The (110) surface of La3ZnIn2 (P4/mmm) (8.0 Å film) was studied in BLYP, where its work function equals 2.2 eV.
Within vdW-DF, WPt5Cu4 (P4/mmm) (remark: doubtful: it includes the strain energy of another functional's geometry) is found to have an energy of formation of -0.1 eV/atom.
cubic Sn₄Ir₄Ca₃ (I4̄3m, #217) was studied in SevenNet-l3i5 (machine-learned potential), where its bulk modulus equals 95 GPa.
rhombohedral AuPd₃Mg₄ (R3̄m, #166) was studied in GAM, where its density of states within about 0.4 eV of the Fermi level equals 0.366 states/eV per atom.
A neutral Nb-on-Sc antisite (Nb_Sc) in monoclinic NbAlSc₂O₇ (Cm, #8) (33-atom supercell) was studied in PBEsol+DMFT, where its largest lasting moment of a d shell in the paramagnet equals 1.756 μB and its largest instantaneous moment of a d shell equals 2.059 μB.
the monoclinic Rb₂P₂MnS₆(010) surface (P2₁/c, #14) (12.2 Å thin film) was studied in LDA (remark: doubtful: it includes the strain energy of another functional's geometry), where its surface energy equals 0.2 J/m2.
the trigonal Cd₂KCsSb₂(112̄0) surface (P3̄m1, #164) (4.8 Å thin film) was studied in PET-MAD-S 1.6 (machine-learned potential), where its surface energy equals 0.4 J/m2.
In substituting for Ir in Ti3IrO (I4/mcm) (1 in 8) was studied in SOGGA (remark: doubtful: it includes the strain energy of another functional's geometry), where its substitution energy equals 1.4 eV.
Within r2SCAN, a neutral Al-on-Sb antisite (Al_Sb) (site 2 of 2) in tetragonal Al₅P₂Sb₃ (I4̄m2, #119) (50-atom supercell) is found to have a net spin moment of the cell of 2 μB and a largest spin moment on one atom of 0.347 μB.
Within BEEF-vdW, the tetragonal Sn₅GaMg₄(110) surface (P4/mmm, #123) (9.4 Å thin film) is found to have a work function of 4.1 eV.
Within HSE06, the (10-10) surface of FeCo3Ni8 (P-31m) (7.4 Å film) (remark: doubtful: the cells may be in different spin or electronic states, so their differences needn't come from the stated change) is found to have a density of states within about 0.2 eV of the Fermi level of 0.191 states/eV per atom, a spin polarisation near the Fermi level of 13.50 % and a largest spin moment on one atom of 3.394 μB.
Within AFQMC, cubic CaSiO₃ perovskite (Pm3̄m, #221) is found to have a cohesive energy of 6.093 eV/atom.
LaIr2B2C (I4/mmm) was studied in r2SCAN, where its computed band gap equals 0.0 eV.
When MgSiO3 (enstatite, Pbca) is measured, the band gap is 8.8 eV (300 K, normal-incidence specular reflectance). high-pressure clinoenstatite (MgSiO₃) was studied in PBE0, where its computed widest gap near the Fermi level equals 7.410 eV and its computed gap between filled and empty levels equals 7.410 eV.
O at the B position (O_B) in orthorhombic TiB (Pnma, #62) (1 out of 16) was studied in HSE12s, where its density of states within about 0.4 eV of the Fermi level equals 0.353 states/eV per atom.
Within r2SCAN, monoclinic NiPt₂Pd₃Ge₃ (Pm, #6) is found to have a density of states within about 0.4 eV of the Fermi level of 0.255 states/eV per atom.